Relaxed structures from a DFT study of the etch step CCl4(g) → CCl3 (on 1 Ru) + Cl (on 1 Ru), where the CCl3 is held only through its Cl, with no bond from its C to the surface (CCl4 breaking its C-Cl bond) on bare RuAl(110)

They can include metastable forms and reference structures, such as a clean host or a free molecule. Learned potentials proposed many of the starting structures, and made any amorphous part.

A slab (Al32CCl4Ru32, net moment 0.7 μB), relaxed in r2SCAN+rVV10 with the first 32 atoms held:
69
Lattice="11.9071 0 0 -5.9535 8.4196 0 0 0 25" pbc="T T F"
Al 1.488 0 6
Al 4.465 0 6
Al 7.442 0 6
Al 10.419 0 6
Ru 0 2.105 6
Ru 2.977 2.105 6
Ru 5.954 2.105 6
Ru 8.93 2.105 6
Al -1.488 4.21 6
Al 1.488 4.21 6
Al 4.465 4.21 6
Al 7.442 4.21 6
Ru -2.977 6.315 6
Ru 0 6.315 6
Ru 2.977 6.315 6
Ru 5.954 6.315 6
Ru 0 0 8.105
Ru 2.977 0 8.105
Ru 5.954 0 8.105
Ru 8.93 0 8.105
Al -1.488 2.105 8.105
Al 1.488 2.105 8.105
Al 4.465 2.105 8.105
Al 7.442 2.105 8.105
Ru -2.977 4.21 8.105
Ru 0 4.21 8.105
Ru 2.977 4.21 8.105
Ru 5.954 4.21 8.105
Al -4.465 6.315 8.105
Al -1.488 6.315 8.105
Al 1.488 6.315 8.105
Al 4.465 6.315 8.105
Al 7.447 0.006 10.178
Al 10.415 0.003 10.208
Ru -0.009 2.092 10.2
Ru 2.97 2.084 10.185
Ru 5.957 2.104 10.178
Ru 8.935 2.106 10.189
Al -1.492 4.221 10.184
Al 1.486 4.206 10.174
Al 4.458 4.197 10.181
Al 7.451 4.216 10.182
Ru -2.983 6.336 10.198
Ru 0.002 6.318 10.18
Ru 2.98 6.319 10.201
Ru 5.94 6.323 10.225
Al -1.478 8.417 10.208
Al -4.491 8.412 10.257
Al 1.449 2.092 12.242
Al 1.492 6.317 12.249
Ru 2.985 0.01 12.341
Ru 6.01 0.011 12.28
Ru 8.95 0.065 12.297
Al 4.484 2.083 12.251
Al 7.469 2.111 12.272
Al -1.47 2.152 12.266
Ru -2.97 4.226 12.277
Ru 0.017 4.23 12.275
Ru 2.953 4.154 12.265
Ru 5.964 4.173 12.269
Al 4.452 6.203 12.269
Al -1.472 6.339 12.277
Al 7.439 6.296 12.273
Ru -5.895 8.402 12.737
Cl 4.059 7.51 14.193
Cl 2.803 0.26 14.691
C -5.007 8.359 14.661
Cl 6.785 6.8 15.57
Cl 0.235 1.228 15.688
